First-principles data

With PBE, we obtain for HfV₃O₈ in C2/m an average DOS within approximately ±0.4 eV of the Fermi level of 0.533 states/eV per atom, an electron spin polarization in an energy window around EF of 95.13 % and a largest local spin magnetic moment μ_spin of 1.066 μB.

With BLYP, we obtain for Al8NAs4Sb3 in P3m1 an average DOS within approximately ±0.4 eV of the Fermi level of 0.072 states/eV per atom.

With PBE, we obtain for TiIr₂NbO₈ in Cmmm (P = 8 GPa) an average DOS within approximately ±0.4 eV of the Fermi level of 0.330 states/eV per atom.

With AM05, we obtain for TiTaCo₂Si₂ in Pmn2₁ (uniaxially strained by +0.5% along [001]) an average DOS within approximately ±0.4 eV of the Fermi level of 0.640 states/eV per atom.

Calculations on ZrMo₅N₆ in C2/m (biaxially strained by +3% in the (010) plane) with PBE yield an average DOS within approximately ±0.4 eV of the Fermi level of 0.438 states/eV per atom.

Calculations on FeSb in Cmcm (+1% biaxial strain in the (001) plane) with PBE yield an average DOS within approximately ±0.4 eV of the Fermi level of 0.833 states/eV per atom and a largest local spin magnetic moment μ_spin of 1.603 μB.

Calculations on AlBSb₂ in Amm2 with LDA yield an average DOS within approximately ±0.4 eV of the Fermi level of 0.366 states/eV per atom.

Calculations on WMo2VS8 in Imm2 (-1.2% biaxial strain in the (010) plane) with r²SCAN+D3(BJ) yield an average DOS within approximately ±0.4 eV of the Fermi level of 0.238 states/eV per atom, a strain energy per atom of 4.676 meV atom⁻¹ and a mean in-plane normal stress in the tension-positive convention of -3.535 GPa.

With r2SCAN, we obtain for YMn3Nb3Ge6 in P6mm an average DOS within approximately ±0.4 eV of the Fermi level of 0.530 states/eV per atom, an electron spin polarization in an energy window around EF of -28.27 % and a largest local spin magnetic moment μ_spin of 3.568 μB.

With PBE, we obtain for Ag₃Bi₂AsSe₆ in P-3m1 (remark: doubtful) an average DOS within approximately ±0.4 eV of the Fermi level of 0.097 states/eV per atom.

With r2SCAN, we obtain for Co₂Ni₃Si₁₀ in I4/mmm (biaxially strained by -3% in the (001) plane) an average DOS within approximately ±0.4 eV of the Fermi level of 0.170 states/eV per atom, a strain energy per atom of 18.60 meV atom⁻¹ and a mean in-plane normal stress in the tension-positive convention of -7.999 GPa.

With PBE+D3(BJ), we obtain for AlTaSe4 in P-6m2 (at 1.5 GPa) an average DOS within approximately ±0.4 eV of the Fermi level of 0.666 states/eV per atom.